Computed values

the gas-phase dissociative electron attachment e⁻ + IrI(CO)3 → IrI(CO)2⁻ + CO by ωB97M-V//ωB97X-D3(BJ) (remark: not checked against measurements) => thermochemical threshold energy at 0 K -0.63 eV
the gas-phase dissociative ionization e⁻ + InCl2(NH3) → InCl(NH3)⁺ + Cl + 2 e⁻ by PBE0-D3(BJ)//ωB97X-D3(BJ) (remark: not checked against measurements) => thermochemical threshold energy at 0 K 10.40 eV
gas-phase ion-pair formation e⁻ + IrMe(CO)4 → Ir(CO)4⁺ + CH3⁻ + e⁻ by B2GP-PLYP-D3(BJ)//ωB97X-D3(BJ) (remark: not checked against measurements) => thermochemical threshold energy at 0 K 9.25 eV
reaction MoBr2(CO)(g) + e⁻ → MoBr(CO)⁺(g) + Br(g) + 2e⁻ by PBE0-D3(BJ)//ωB97X-D3(BJ) (remark: not checked against measurements) => thermochemical threshold energy at 0 K 10.99 eV
the gas-phase ion-pair formation e⁻ + HfBr4 → HfBr3⁺ + Br⁻ + e⁻ by CCSD(T)//ωB97X-D3(BJ) (remark: not checked against measurements) => thermochemical threshold energy at 0 K 8.84 eV
gas-phase dissociative ionization e⁻ + Ta(CH2Ph)Cl4 → TaCl4⁺ + CH2Ph + 2 e⁻ by B2GP-PLYP-D3(BJ)//ωB97X-D3(BJ) (remark: not checked against measurements; spin-contaminated) => thermochemical threshold energy at 0 K 9.43 eV
gas-phase dissociative ionization e⁻ + HfCl(OMe) → Hf(OMe) + Cl⁺ + 2 e⁻ by B2GP-PLYP-D3(BJ)//ωB97X-D3(BJ) (remark: not checked against measurements; the spin-orbit correction may lower a closed shell slightly too much) => thermochemical threshold energy at 0 K 18.17 eV
reaction PbH2(g) + e⁻ → PbH⁺(g) + H(g) + 2e⁻ by ωB97M-V//ωB97X-D3(BJ) (remark: not checked against measurements) => thermochemical threshold energy at 0 K 9.41 eV
the gas-phase dissociative ionization e⁻ + MgCp(NHMe) → Mg(NHMe)⁺ + Cp + 2 e⁻ by B2GP-PLYP-D3(BJ)//ωB97X-D3(BJ) (remark: not checked against measurements) => thermochemical threshold energy at 0 K 10.59 eV
CuO(g) + e⁻ → Cu(g) + O⁻(g) by ωB97M-V//ωB97X-D3(BJ) (remark: not checked against measurements) => thermochemical threshold energy at 0 K 1.38 eV
the gas-phase dissociative electron attachment e⁻ + ZrF4(PMe3) → ZrF4⁻ + PMe3 by ωB97M-V//ωB97X-D3(BJ) (remark: not checked against measurements) => thermochemical threshold energy at 0 K 0.28 eV
gas-phase DEA reaction SbO2(OH) + e⁻ → SbO(OH) + O⁻ by r²SCAN-D4//ωB97X-D3(BJ) (remark: not checked against measurements) => thermochemical threshold energy at 0 K 0.86 eV
gas-phase ion-pair formation e⁻ + AlH3(NEtMe2) → AlH2(NEtMe2)⁺ + H⁻ + e⁻ by PBE0-D3(BJ)//ωB97X-D3(BJ) (remark: not checked against measurements) => thermochemical threshold energy at 0 K 8.07 eV
gas-phase electron-impact dissociative ionization Te(OH)2 + e⁻ → OH⁺ + Te(OH) + 2e⁻ by B2GP-PLYP-D3(BJ)//ωB97X-D3(BJ) (remark: not checked against measurements) => thermochemical threshold energy at 0 K 15.74 eV
gas-phase dissociative electron attachment e⁻ + Al(EtCp)Me → AlMe + EtCp⁻ by r²SCAN-D4//ωB97X-D3(BJ) (remark: not checked against measurements) => thermochemical threshold energy at 0 K 0.58 eV
OCH2CF3⁻ formation from GeCl3(OCH2CF3) by gas-phase DEA with loss of neutral GeCl3 by B2GP-PLYP-D3(BJ)//ωB97X-D3(BJ) (remark: not checked against measurements) => thermochemical threshold energy at 0 K 1.24 eV
the gas-phase dissociative electron attachment e⁻ + W(C2Me2)(CO)4 → W(CO)4⁻ + MeC≡CMe, C2Me2: 2-butyne by B2GP-PLYP-D3(BJ)//ωB97X-D3(BJ) (remark: not checked against measurements) => thermochemical threshold energy at 0 K 0.54 eV
gas-phase DEA reaction AsF2Cl + e⁻ → AsFCl + F⁻ by ωB97M-V//ωB97X-D3(BJ) (remark: not checked against measurements) => thermochemical threshold energy at 0 K 1.40 eV
reaction PtOCl2(g) + e⁻ → PtCl2⁺(g) + O(g) + 2e⁻ by r²SCAN-D4//ωB97X-D3(BJ) (remark: not checked against measurements; a ground state's spin is unsure) => thermochemical threshold energy at 0 K 13.38 eV
gas-phase dissociative ionization e⁻ + SnCl2(NEt2) → SnCl2 + NEt2⁺ (rearranged) + 2 e⁻ by ωB97M-V//ωB97X-D3(BJ) (remark: not checked against measurements) => thermochemical threshold energy at 0 K 6.14 eV
gas-phase electron-impact dissociative ionization e + CHF=CF → H⁺ + C2F2 + 2e, parent molecule: 1,2-difluorovinyl radical by B2GP-PLYP-D3(BJ)//ωB97X-D3(BJ) (remark: not checked against measurements) => thermochemical threshold energy at 0 K 16.21 eV
gas-phase dissociative electron attachment e⁻ + ZnMe(hfac) → Zn(hfac)⁻ + CH3, hfac: hexafluoroacetylacetonato by B2GP-PLYP-D3(BJ)//ωB97X-D3(BJ) (remark: not checked against measurements) => thermochemical threshold energy at 0 K 0.73 eV
gas-phase DI process e⁻ + MoF3(NH2) → 2e⁻ + MoF3⁺ + NH2 by r²SCAN-D4//ωB97X-D3(BJ) (remark: not checked against measurements) => thermochemical threshold energy at 0 K 12.25 eV
gas-phase dissociative ionization e⁻ + InCl3(OMe2) → InCl3⁺ + Me2O + 2 e⁻ by PBE0-D3(BJ)//ωB97X-D3(BJ) (remark: not checked against measurements) => thermochemical threshold energy at 0 K 11.79 eV
dissociative electron capture by gaseous ZrCl2I to give ZrCl2⁻ and atomic iodine by ωB97M-V//ωB97X-D3(BJ) (remark: not checked against measurements; includes a large, rough spin-orbit shift) => thermochemical threshold energy at 0 K 2.13 eV
gas-phase dissociative electron attachment e⁻ + ZrCl(OMe) → ZrCl⁻ + OCH3 by r²SCAN-D4//ωB97X-D3(BJ) (remark: not checked against measurements; a ground state's spin is unsure) => thermochemical threshold energy at 0 K 4.09 eV
the gas-phase dissociative electron attachment e⁻ + GaH2(OtBu) → GaH(OtBu) + H⁻ by r²SCAN-D4//ωB97X-D3(BJ) (remark: not checked against measurements) => thermochemical threshold energy at 0 K 2.52 eV
reaction IrClBr3(g) + e⁻ → IrBr3⁺(g) + Cl(g) + 2e⁻ by CCSD(T)//ωB97X-D3(BJ) (remark: not checked against measurements; a ground state's spin is unsure) => thermochemical threshold energy at 0 K 11.34 eV
the gas-phase dissociative ionization e⁻ + ZnCl(StBu) → Zn(StBu) + Cl⁺ + 2 e⁻ by ωB97M-V//ωB97X-D3(BJ) (remark: not checked against measurements) => thermochemical threshold energy at 0 K 17.52 eV
dissociative ionization of gaseous BH2Br into BH2 + Br⁺ + 2 e⁻ by electron impact by PBE0-D3(BJ)//ωB97X-D3(BJ) (remark: not checked against measurements) => thermochemical threshold energy at 0 K 16.29 eV
gas-phase DEA reaction SiH2(CF3) + e⁻ → SiH(CF3) + H⁻ by CCSD(T)//ωB97X-D3(BJ) (remark: not checked against measurements) => thermochemical threshold energy at 0 K 2.09 eV
reaction ZrOI(g) + e⁻ → ZrI⁺(g) + O(g) + 2e⁻ by CCSD(T)//ωB97X-D3(BJ) (remark: not checked against measurements; some of this molecule's thresholds have a large triples correction) => thermochemical threshold energy at 0 K 14.45 eV